First-principles data

- monoclinic ZrO2 (space group P21/c, No. 14), cobalt dopant on a zirconium site (Co_Zr), net spin 4 μB at charge +1 and 5 μB at charge 0: hybrid DFT (HSE06) (remark: the same atoms are lower as another defect; the spin is unsure; the host itself traps this carrier about as well) (+1/0) thermodynamic transition level above the valence band edge 0.56 eV, (+1/0) thermodynamic transition level below the conduction band edge 4.73 eV
- InAl7N8 (space group Cm), Zr on Al's site, an ordered alloy, on the 4b site with 4 N neighbours at a mean 1.90 Å: hybrid DFT (HSE06) (remark: less sure for a partly filled d or f shell; the host's gap may be too narrow; this method missed its lab check) (+1/0) thermodynamic transition level above the valence band edge 4.23 eV, (+1/0) thermodynamic transition level below the conduction band edge 0.32 eV
- monoclinic HfO2 (space group P21/c), C on O's site, on the O site with 3 Hf neighbours at a mean 2.08 Å, net spin 0 μB at charge +6 and 1 μB at charge +5: hybrid DFT (HSE06) (remark: it has rearranged away from the named sites; one charge is never the lowest (negative U); an unsure charge correction) (+6/+5) thermodynamic transition level above the valence band edge 2.77 eV, (+6/+5) thermodynamic transition level below the conduction band edge 2.95 eV
- Si, substitutional nickel impurity (Ni_Si), in its lowest form at each charge: hybrid DFT (HSE06) (remark: the spin is unsure) (0/−1) thermodynamic transition level above the valence band edge 0.63 eV, pressure coefficient of the energy separation from the VBM up to the (0/-1) level 7 meV/GPa, pressure coefficient of the (0/-1) transition level relative to the conduction band, as depth below the CBM -24 meV/GPa [observed: Si (Fd-3m): defect level above the valence band 0.21 eV (for Ni, acceptor, defect configuration uncertain, Hall effect or DLTS)]
- alpha-GeTe (space group R3m), N on Te's site: DD-RSH-CAM + a hydrogenic model with r2SCAN's band mass (remark: spin-orbit coupling matters here, and is left out; this method missed its lab check) (0/−1) thermodynamic transition level above the valence band edge 0.00 eV, (0/−1) thermodynamic transition level below the conduction band edge 0.55 eV
- beta-Si3N4, oxygen–oxygen complex (O_i–O_i), in its lowest form at each charge: DFT (r2SCAN) (remark: not checked against measurements) (0/−1) thermodynamic transition level above the valence band edge 1.33 eV, pressure coefficient of the energy separation from the VBM up to the (0/-1) level -5 meV/GPa, pressure coefficient of the (0/-1) transition level relative to the conduction band, as depth below the CBM 20 meV/GPa
- 3C-SiC, niobium dopant on a silicon site (Nb_Si): DD-RSH-CAM (remark: less sure for a partly filled d or f shell) (+1/0) thermodynamic transition level above the valence band edge 2.37 eV, (+1/0) thermodynamic transition level below the conduction band edge 0.08 eV
- A-La2O3, aluminum–vacancy complex (Al_La–Vac_O), in its lowest form at each charge: DFT (r2SCAN) (remark: not checked against measurements) (+2/+1) thermodynamic transition level above the valence band edge 3.02 eV, pressure coefficient of the energy separation from the VBM up to the (+2/+1) level -6 meV/GPa, pressure coefficient of the (+2/+1) transition level relative to the conduction band, as depth below the CBM 8 meV/GPa
- Cu2O (space group Pn-3m), Cl on O's site next to interstitial H, in its lowest form at each charge: hybrid DFT (HSE06) (remark: not checked against measurements) (0/−1) thermodynamic transition level above the valence band edge 1.90 eV, pressure coefficient of the energy separation from the VBM up to the (0/-1) level -59 meV/GPa, pressure coefficient of the (0/-1) transition level relative to the conduction band, as depth below the CBM 83 meV/GPa
- Zn on Mo's site in free-standing monolayer 2H-MoSe2: r2SCAN+rVV10 (remark: such values missed their lab check) (+1/0) thermodynamic transition level above the valence band edge 0.00 eV, (+1/0) thermodynamic transition level below the conduction band edge 1.57 eV, (+1/0) charge transition level relative to the vacuum level -5.58 eV, (0/−1) thermodynamic transition level above the valence band edge 0.74 eV, (0/−1) thermodynamic transition level below the conduction band edge 0.83 eV, (0/-1) charge transition level relative to the vacuum level -4.84 eV
- Re on W's site beside O on Se's site in free-standing monolayer 2H-WSe2: r2SCAN+rVV10 + spin-orbit coupling (remark: such values missed their lab check) (+1/0) thermodynamic transition level above the valence band edge 0.64 eV, (+1/0) thermodynamic transition level below the conduction band edge 0.78 eV, (+1/0) charge transition level relative to the vacuum level -4.45 eV, (0/−1) thermodynamic transition level above the valence band edge 1.50 eV, (0/−1) thermodynamic transition level below the conduction band edge -0.09 eV, (0/-1) charge transition level relative to the vacuum level -3.58 eV
- AlN, germanium dopant on a nitrogen site (Ge_N), net spin 1 μB at charge +4 and 2 μB at charge +3: HISS (remark: one charge is never the lowest (negative U); an unsure charge correction; this method missed its lab check) (+4/+3) thermodynamic transition level above the valence band edge 1.15 eV, (+4/+3) thermodynamic transition level below the conduction band edge 5.47 eV
- alpha-Al2O3 (space group R-3c, No. 167), bromine dopant on an oxygen site (Br_O), net spin 2 μB at charge +3 and 1 μB at charge +2: DFT (r2SCAN) (remark: one charge is never the lowest (negative U); the spin is unsure; one charge would lose its carrier to a band; this method missed its lab check) (+3/+2) thermodynamic transition level above the valence band edge -0.03 eV, (+3/+2) thermodynamic transition level below the conduction band edge 7.18 eV
- ferroelectric LiTaO3 (space group R3c, No. 161), ruthenium dopant on a lithium site (Ru_Li): r2SCAN with HSE06 band edges + a polaron self-interaction correction (remark: less sure for a partly filled d or f shell; a charge may not be stable; the host's gap is unsure) (+1/0) thermodynamic transition level above the valence band edge 4.57 eV, (+1/0) thermodynamic transition level below the conduction band edge 0.87 eV
- interstitial Si inside the layer in free-standing monolayer 2H-MoTe2: r2SCAN+rVV10 (remark: such values missed their lab check) (+1/0) thermodynamic transition level above the valence band edge -0.22 eV, (+1/0) thermodynamic transition level below the conduction band edge 1.39 eV, (+1/0) charge transition level relative to the vacuum level -5.30 eV, (0/−1) thermodynamic transition level above the valence band edge 1.40 eV, (0/−1) thermodynamic transition level below the conduction band edge -0.23 eV, (0/-1) charge transition level relative to the vacuum level -3.67 eV
- β-Ga2O3 (space group C2/m, No. 12), chromium dopant on a gallium site (Cr_Ga), on the 4i site with 6 O neighbours at a mean 2.00 Å: r2SCAN with HSE06 band edges (remark: less sure for a partly filled d or f shell; the carriers may be the host's own; a charge may not be stable; the host's gap may be too narrow; this method missed its lab check) (+2/+1) thermodynamic transition level above the valence band edge 0.59 eV, (+2/+1) thermodynamic transition level below the conduction band edge 3.60 eV